DFT results

| Formula | Space group | System | Method | Remark | Result |
|---|---|---|---|---|---|
| ordered YTe0.5Se0.5(110) | P4mm, no. 99 | 14.5 Å film | DFT (r2SCAN) | - | density of states within about 0.2 eV of the Fermi level 0.479 states/eV per atom |
| LaNiCu2 | R3m, no. 160 | - | vdW-DF3-opt1 | - | density of states within about 0.2 eV of the Fermi level 0.558 states/eV per atom; mean Fermi velocity 3.546 10⁵ m/s |
| CaNiO3 | R-3c | - | DFT-PBEsol | - | density of states within about 0.2 eV of the Fermi level 0.569 states/eV per atom; shear modulus (Hill average) 28.73 GPa; Young's modulus (Hill average) 81.77 GPa; elastic constant C11 283.9 GPa; elastic constant C12 164.8 GPa; elastic constant C13 114.3 GPa |
| CaZr4Zn5(101) | P4/mmm, no. 123 | 13.2 Å film | AM05 | - | density of states within about 0.2 eV of the Fermi level 0.842 states/eV per atom |
| Ru4FeAl5(110) | P4/mmm, no. 123 | 6.3 Å film | hybrid DFT (HSE06) | - | density of states within about 0.2 eV of the Fermi level 0.281 states/eV per atom; spin polarisation near the Fermi level 2.20 %; largest spin moment on one atom 2.870 μB |
| HfTi2Se6 | P-31m, no. 162 | - | r²SCAN+rVV10 | - | density of states within about 0.2 eV of the Fermi level 0.129 states/eV per atom |
| PdAgZn2(110) | Fm-3m, no. 225 | 6.5 Å film | TM | - | density of states within about 0.2 eV of the Fermi level 0.396 states/eV per atom |
| TaRuRhGe | I-4m2, no. 119 | - | hybrid DFT (HSE06) | - | density of states within about 0.2 eV of the Fermi level 0.101 states/eV per atom |
| In(001) | P4132, no. 213 | 8.1 Å film | GAM | doubtful | density of states within about 0.2 eV of the Fermi level 0.427 states/eV per atom |
| Y2Cu2GeSn(11-20) | P3m1, no. 156 | 8.7 Å film | hybrid DFT (HSE06) | doubtful | density of states within about 0.2 eV of the Fermi level 0.229 states/eV per atom |
| Ca2W2N5(001) | C2/m, no. 12 | 17.1 Å film | optB88-vdW | - | density of states within about 0.2 eV of the Fermi level 0.290 states/eV per atom |
| Hf3Si | Pm-3m | (111) surface, 12.2 Å film | DFT-PBEsol | - | density of states within about 0.2 eV of the Fermi level 0.998 states/eV per atom |